r²SCAN run on La2ScAu4Al3 [P-4m2] finished: nearest neighbours (Au–Al) = 2.50 Å, nearest neighbours (Sc–Au) = 2.71 Å, nearest neighbours (La–Au) = 3.38 Å
r²SCAN+U run on Sr5Mn4O10(CO3) [Pm] finished: nearest neighbours (C–O) = 1.28 Å, nearest neighbours (Mn–O) = 1.87 Å, nearest neighbours (Sr–O) = 2.58 Å
r²SCAN+U run on Mg6NiFeO8 [Pmmm] finished: nearest neighbours (Ni–O) = 2.07 Å, nearest neighbours (Mg–O) = 2.08 Å, nearest neighbours (Fe–O) = 2.10 Å
r²SCAN run on AgZn4Ga3 [C2/m] finished: nearest neighbours (Zn–Zn) = 2.53 Å, nearest neighbours (Zn–Ga) = 2.54 Å, nearest neighbours (Ag–Zn) = 2.63 Å, nearest neighbours (Ga–Ga) = 2.64 Å
r²SCAN+U run on Cs2TlVOF5 [I4mm] finished: nearest neighbours (V–O) = 1.64 Å, nearest neighbours (V–F) = 1.94 Å, nearest neighbours (Tl–F) = 2.63 Å, nearest neighbours (Cs–F) = 3.19 Å
r²SCAN run on PmGd2N3 [P-3m1] finished: nearest neighbours (Gd–N) = 2.50 Å, nearest neighbours (Pm–N) = 2.53 Å
r²SCAN run on ErPd2Si2 [I4/mmm] finished: nearest neighbours (Si–Si) = 2.30 Å, nearest neighbours (Pd–Si) = 2.44 Å, nearest neighbours (Er–Si) = 3.12 Å
r²SCAN run on CaFe4Sn6 [I-42m] finished: nearest neighbours (Fe–Fe) = 2.46 Å, nearest neighbours (Fe–Sn) = 2.60 Å, nearest neighbours (Ca–Sn) = 3.30 Å
r²SCAN run on Li2PaF7 [C2/c] finished: nearest neighbours (Li–F) = 1.97 Å, nearest neighbours (Pa–F) = 2.14 Å
r²SCAN+rVV10 run on Tm2GeI2 [R-3m] finished: nearest neighbours (Tm–Ge) = 2.83 Å, nearest neighbours (Tm–I) = 3.10 Å
r²SCAN run on BaCaAu [Pbca] finished: nearest neighbours (Ca–Au) = 3.06 Å, nearest neighbours (Ba–Au) = 3.38 Å
r²SCAN run on K2LaReO6 [Fm-3m] finished: nearest neighbours (Re–O) = 1.88 Å, nearest neighbours (La–O) = 2.39 Å, nearest neighbours (K–O) = 3.02 Å
r²SCAN run on Ba4SnGe [C2/c] finished: nearest neighbours (Ba–Ge) = 3.42 Å, nearest neighbours (Ba–Sn) = 3.62 Å
r²SCAN+U run on Rb3Ag2CrF9 [P-3m1] finished: nearest neighbours (Cr–F) = 1.92 Å, nearest neighbours (Ag–F) = 2.21 Å, nearest neighbours (Rb–F) = 2.96 Å
r²SCAN run on CaPdGe3 [P2/m] finished: nearest neighbours (Pd–Ge) = 2.44 Å, nearest neighbours (Ge–Ge) = 2.45 Å, nearest neighbours (Ca–Pd) = 3.17 Å
r²SCAN+U+rVV10 run on (NH4)2CrCl5·H2O [Pnma] finished: nearest neighbours (H–O) = 0.98 Å, nearest neighbours (N–H) = 1.03 Å, nearest neighbours (Cr–O) = 2.03 Å, nearest neighbours (H–Cl) = 2.19 Å, nearest neighbours (Cr–Cl) = 2.33 Å